Computed values

Compound & Symmetry & Functional & Remark & Result \\
\hline
Sm$_3$Ir$_2$Si$_2$ & Cmcm & r2SCAN & - & bulk modulus 119 GPa \\
Rb$_2$NaTi$_3$F$_{12}$ & P2$_1$/m & r2SCAN+U & - & energy above hull 0.0 meV/atom; density 3.35 g/cm³ \\
Ba$_7$Ta$_2$Nb$_4$O$_{21}$ & R$\bar{3}$m & r2SCAN & - & nearest neighbours (Nb–O) 1.84 Å; nearest neighbours (Ta–O) 1.95 Å; nearest neighbours (Ba–O) 2.69 Å \\
NbVMo14 & Cmmm & r2SCAN & - & permittivity at 633 nm (ε1) -1.1; permittivity at 633 nm (ε2) 30 \\
K$_4$SrPu$_3$O$_{12}$ & R$\bar{3}$ & r2SCAN+U & - & formation energy -2.62 eV per atom \\
Cs$_3$AtCl$_2$ & P$\bar{3}$m1 & r2SCAN+rVV10 & - & nearest neighbours (Cs–Cl) 3.49 Å; nearest neighbours (Cs–At) 3.86 Å \\
Na$_3$CeV$_2$Se$_6$ & C2/m & r2SCAN & - & mean Bader charge (Na) 0.85 e; mean Bader charge (Ce) 1.82 e; mean Bader charge (V) 1.38 e; mean Bader charge (Se) -1.19 e \\
C$_{12}$H$_{28}$N$_{12}$O$_2$ & P$\bar{1}$ & r2SCAN+rVV10 & - & calculated band gap 2.32 eV \\
diphosphorus trisulfide & Pmn2$_1$ & r2SCAN+rVV10 & - & electrons per atom (filled shells, P 3p) 2.9; electrons per atom (filled shells, S 3p) 4.3; band centre from the valence band top (filled shells, S 3p) -2.87 eV \\
Na$_3$NiSc$_2$O$_6$ & C2/m & HSE06 & - & sizes of the largest moments within atomic spheres (Ni) 0.94 μB \\
CaBiF$_5$ & P2$_1$/c & r2SCAN & - & hole mass (at 3° from c) 2.6 m_e; hole mass (along b) 4.0 m_e; hole mass (at 3° from the normal to the bc plane) 9.3 m_e \\
Ti$_2$Ni$_2$Pt$_2$ZnAl & P$\bar{4}$m2 & r2SCAN & - & electrons per atom (filled shells, Ti 3d) 2.9; band centre from the Fermi level (filled shells, Ti 3d) -2.78 eV; electrons per atom (filled shells, Ni 3d) 8.9; band centre from the Fermi level (filled shells, Ni 3d) -1.98 eV; electrons per atom (filled shells, Pt 5d) 9.0; band centre from the Fermi level (filled shells, Pt 5d) -4.52 eV \\
BaSnGe & P6$_3$/mmc & r2SCAN & - & states at Fermi level with spin-orbit coupling 0.10 per eV per atom \\
Ca$_2$YIrO$_6$ & P2$_1$/c & r2SCAN & - & log moment slope with log volume 0.05; hydrostatic bulk modulus 153 GPa \\
La$_3$TiSb$_5$ & P6$_3$/mcm & r2SCAN+rVV10 & - & electrons per atom (filled shells, La 5d) 2.2; electrons per atom (filled shells, La 4f) 0.2; band centre from the Fermi level (filled shells, La 4f) -1.48 eV; electrons per atom (filled shells, Ti 3d) 2.9; band centre from the Fermi level (filled shells, Ti 3d) -1.93 eV; electrons per atom (filled shells, Sb 5s) 1.6 \\
CsK2PaF8 & I-4m2 & r2SCAN & - & formation energy -3.63 eV per atom \\
YMg$_2$Zn$_4$ & Immm & r2SCAN & - & mean Bader basin volume (Y) 16.0 Å³; mean Bader basin volume (Mg) 7.9 Å³; mean Bader basin volume (Zn) 25.4 Å³ \\
LiIn$_2$NpCl$_6$ & C2/m & r2SCAN+rVV10 & - & magnetisation 0.17 T \\
Mg$_4$Rh$_2$Cu & R$\bar{3}$m & r2SCAN & - & field gradient Vzz (Cu) 1.02 ×10²¹ V/m²; field gradient's asymmetry (Cu) 0.00; quadrupole coupling size (Cu) 5.40 MHz; highest NQR line (Cu) 2.70 MHz \\
V3Pd6Pt2 & P-1 & r2SCAN & - & sizes of spin moments (with spin-orbit coupling, V) 1.51 μB \\
La$_6$Au$_2$N & P2$_1$/c & r2SCAN & - & mean Bader basin volume (La) 29.2 Å³; mean Bader basin volume (Au) 37.3 Å³; mean Bader basin volume (N) 15.2 Å³ \\
Mn5B6 & Cmmm & r2SCAN+SOC & - & magnetic anisotropy constant 0.69 MJ/m³; magnetic anisotropy energy 0.078 meV per magnetic atom; magnetic anisotropy field 1.2 T; magnetic hardness parameter 0.64; bound on the energy product 423 kJ/m³; spin magnetisation 1.46 T \\
TiP2S6 & Fdd2 & r2SCAN & - & energy above hull 0.0 meV/atom; cohesive energy 3.94 eV/atom; density 2.12 g/cm³ \\
TaPd$_2$Pt$_5$ & I4/mmm & r2SCAN & metallic, and in good metals electrons carry most of the heat & bulk over shear modulus 3.13; longitudinal sound speed 4.31 km/s; transverse sound speed 2.04 km/s; mean sound speed 2.30 km/s; Debye temperature 275 K; minimum lattice thermal conductivity 0.75 W/(m K) \\
LaCu$_{11}$Al & C2/m & r2SCAN & - & field gradient Vzz (La) -5.52 ×10²¹ V/m²; field gradient's asymmetry (La) 0.60; quadrupole coupling size (La) 27.5 MHz; highest NQR line (La) 5.67 MHz; field gradient Vzz (Al) -1.46 ×10²¹ V/m²; field gradient's asymmetry (Al) 0.84 \\
Rb$_2$K$_2$ZnAs$_2$ & R$\bar{3}$m & HSE06 & - & calculated band gap 1.37 eV \\
Y$_3$Ga$_4$Al$_4$ & Immm & r2SCAN & - & interband ε2 (0.5 eV) 94; interband ε2 (0.75 eV) 62; interband ε2 (1 eV) 42; interband ε2 (1.25 eV) 26; interband ε2 (1.5 eV) 26; interband ε2 (2 eV) 26 \\
Sr$_{15}$Ca$_4$Mg & P4/mmm & r2SCAN & - & field gradient Vzz (Mg) 0.44 ×10²¹ V/m²; field gradient's asymmetry (Mg) 0.00; quadrupole coupling size (Mg) 2.10 MHz; highest NQR line (Mg) 0.629 MHz \\
MgAg$_5$Au$_6$ & Cmmm & r2SCAN & - & colour CIELAB (L*) 91; colour CIELAB (a*) 1; colour CIELAB (b*) 20; colour CIELAB (C*) 20 \\
CuGe3As4 & Pmn21 & r2SCAN & - & mean Bader charge (Cu) 0.23 e; mean Bader charge (Ge) 0.45 e; mean Bader charge (As) -0.40 e \\
NaTl$_3$Ga$_2$I$_6$ & C2/m & r2SCAN+rVV10 & - & nearest neighbours (Na–I) 3.21 Å; nearest neighbours (Ga–I) 3.27 Å; nearest neighbours (Tl–I) 3.45 Å \\
Pt$_3$Au$_3$Te$_8$ & R$\bar{3}$m & r2SCAN+rVV10 & - & formation energy -0.20 eV per atom \\